First-principles data

Within GGA-PBEsol, hexagonal Hf4GaSnC2 [No. 187] is found to have a total magnetic moment per atom of 0.00 μB per atom.

cubic In4AsP3 [No. 215] (temperature: 300) was studied in Boltzmann equation in PET-MAD, on a structure that the potential relaxed and DFT didn't, where its isotropic average of the lattice thermal conductivity κ_l at 300 K from MLP-based BTE calculations equals 42.17 W m-1 K-1, its lattice thermal conductivity along the most conductive direction at 300 K from the Boltzmann transport equation with a machine-learned potential equals 42.17 W m-1 K-1, its lattice thermal conductivity along the least conductive direction at 300 K (BTE, machine-learned potential) equals 42.17 W m-1 K-1, its lattice thermal conductivity anisotropy ratio κ_max/κ_min at 300 K (BTE, machine-learned potential) equals 1.00, its κ_L,avg (300 K, isotopically pure, BTE, MLIP) equals 42.32 W m-1 K-1 and its MLIP-predicted mean relative line width of the phonon modes at 300 K from the Peierls-Boltzmann equation equals 0.69 %.

A (11-23) slab of rhombohedral Ca2Cu9Zn8 [No. 166] was studied in r²SCAN, where its surface energy γ equals 1.25 J/m^2.

Within Meep, on r²SCAN with the gap of HSE06, AgGe2P3 [Cmc21] (gap: HSE06, wavelength: 365, period: 100, width: 30, height: 150) is found to have a wire-grid polarisation extinction ratio for 365 nm light of 38.9 dB and a WGP transmission T (λ = 365 nm) of 63 %.